At the HSE06 level, KZnSb(11-20) in P-6m2 (d_slab = 6.7 Å) shows an ionization potential of 4.09 eV.

According to PBEsol, a Co(Fe) center in LiSr2Fe2N3 in C2/c (site fraction 1/8) (remark: doubtful: the moment doesn't fit the electron count, so bands are partly filled on this k-mesh) has a density of states within about 0.4 eV of the Fermi level of 0.403 states/eV per atom, a spin polarisation near the Fermi level of 5.08 %, a net spin moment of the cell of 1.756 μB and a largest spin moment on one atom of 1.636 μB.

According to r²SCAN+SOC, Ga substituting for Si in beta-ZrSi in Cmcm (1 in 12) has a substitution energy of 0.26 eV.

At the LDA level, Rb2K2OBr2(1 0 0) in I4/mmm (d_slab = 10.3 Å) shows an electron affinity of 1.40 eV.

According to r2SCAN, Zr2Ni2GeSb in I-42d has a volume of 17.9 Å³ per atom.

At the r2SCAN level, Ti5Ru in P63/mmc shows a lattice constant a of 5.485 Å, a lattice constant c of 7.697 Å, a density of 5.637 g/cm³, a mean distance to the nearest neighbour of 2.601 Å and a shortest distance between two atoms of 2.519 Å.

According to PBEsol, Y3RhPd2InSn2 in Amm2 has a density of states within about 0.2 eV of the Fermi level of 0.539 states/eV per atom.

At the CAM-B3LYP level, a neutral S vacancy in Pt2SSe in P-4m2 (32-atom cell) shows a calculated widest gap near the Fermi level of 3.630 eV and a calculated gap between filled and empty levels of 3.630 eV.